Task: estimate the LAK on r2SCAN geometries result for a Zn atom (bonded to 4 O; to 5 O without the defect; 2.34 Å from the defect) at interstitial H (charge +1; as a hydroxyl; nearest metals Zn at 2.3 Å, Zn at 2.3 Å, Zn at 2.6 Å, Zn at 2.6 Å and In at 2.8 Å) in amorphous InGaZnO4 (remark: such values missed their lab check; a learned potential made the glass).
Answer: ⁶⁷Zn quadrupolar coupling constant C_Q 19.7 MHz

Task: estimate the ωB97X-D3(BJ) result for the gas-phase reaction MoOF4 + Si(OOH)(OSiH3)3 → MoO(OOSi(OSiH3)3)F3 + HF (second reactant: a molecular model of a hydroperoxide; surface modeled: silica) (remark: the new group bends back onto the metal, which a surface may not allow).
Answer: ΔS_rxn at 298 K and 1 bar -62.4 J/(mol K) and reaction zero-point energy change ΔE_ZPE -4.3 kJ mol⁻¹

Q: What does optB88-vdW//rev-vdW-DF2 give for the reaction Ru(CH2CHCHCH2)(PhEt)* + O* → Ru(CH2CHCCH2)(PhEt)* + OH* on Ru(10-15) (PhEt: ethylbenzene) (remark: this method puts whole depositions too far uphill)?
A: The energy of reaction with all species adsorbed separately is -0.89 eV.

Task: estimate the HISS result for a P_O center in α-aluminum(III) oxide (total magnetization (μB): 1 for q = +2, 0 for q = +1, metastable minimum for q = +1) (remark: one charge is never the lowest (negative U); such values missed their lab check).
Answer: ΔE_rel at q = +2, initial geometry q = +1 1.50 eV, Huang–Rhys factor on the q = +2 potential energy surface, starting from the q = +1 structure 29, effective vibrational quantum ħΩ at charge +2 along the generalized coordinate Q between charge states +2 and +1 44 meV, ΔE_rel at q = +1, initial geometry q = +2 1.66 eV, Huang–Rhys factor on the q = +1 potential energy surface, starting from the q = +2 structure 32 and effective vibrational quantum ħΩ at charge +1 along the generalized coordinate Q between charge states +2 and +1 45 meV

Q: What does r2SCAN-D4//PBE0-D3(BJ) give for the gas-phase reaction BiH2(tBu) → BiH + isobutane (remark: not checked against measurements; the products need a change of spin)?
A: The ΔH‡_298K for a single step is 138.2 kJ mol⁻¹.

Q: What does HSE06 ΔSCF on r2SCAN+rVV10 geometries give for a C atom (in CH3O3S; bonded to 3 H and S) of reacted MeSO3H (split into CH3O3S (on Hf) and H (on O)) on hydroxylated monoclinic HfO2(-111), with 2.3 terminal OH and 2.3 bridging OH per nm² (coverage 0.76 per nm²) (remark: not checked against measurements; other products may be lower)?
A: The C 1s binding energy shift with respect to C bound to 3 H and one S in gaseous methanesulfonic acid is -1.45 eV.

Q: What does LDA + Landauer transport give for the fcc Rh Σ7(321)[-111] symmetric tilt GB with Mn solute (sitting substitutionally on Rh positions, solute excess counted as 3.7 solute atoms per nm²) (remark: the same calculation in r2SCAN missed its lab check on pure metals' clean boundaries; what a magnetic solute adds depends strongly on the functional; may not be converged)?
A: The AR_↑ is 1.09 fΩ m² and the RA_↓ is 1.33 fΩ m².

Q: What does scalar-relativistic r2SCAN give for a single gas-phase pair of neutral P and Cr atoms (energies in the center-of-mass system, collision at zero impact parameter, lowest state found) (remark: not checked against measurements)?
A: The minimum internuclear distance at a collision energy of 1 eV is 1.645 Å, the minimum internuclear distance at a collision energy of 3 eV is 1.559 Å, the minimum internuclear distance at a collision energy of 10 eV is 1.388 Å, the minimum internuclear distance at a collision energy of 30 eV is 1.163 Å, the minimum internuclear distance at a collision energy of 100 eV is 0.908 Å and the minimum internuclear distance at a collision energy of 300 eV is 0.687 Å.